Computed values

According to binary-encounter-Bethe (BEB) theory on G0W0 levels//ωB97X-D3(BJ), gaseous Al(OH) (name: hydroxoaluminium) (remark: not checked against measurements) has an electron ionization (EI) cross-section peak energy of 61 eV. At the binary-encounter-Bethe (BEB) theory on G0W0 levels//ωB97X-D3(BJ) level, gaseous BCl(NMe3) (name: chloro(trimethylamine)boron) (remark: not checked against measurements) shows an electron ionization (EI) cross-section peak energy of 70 eV. According to binary-encounter-Bethe (BEB) theory on G0W0 levels//ωB97X-D3(BJ), gaseous Sn(NEtMe)4 (name: tetrakis(ethylmethylamido)tin) (remark: not checked against measurements) has an electron ionization (EI) cross-section peak energy of 72 eV. According to binary-encounter-Bethe (BEB) theory on G0W0 levels//ωB97X-D3(BJ), gaseous SeH(SiMe3) (name: hydrido(trimethylsilyl)selenium) (remark: not checked against measurements) has an electron ionization (EI) cross-section peak energy of 64 eV.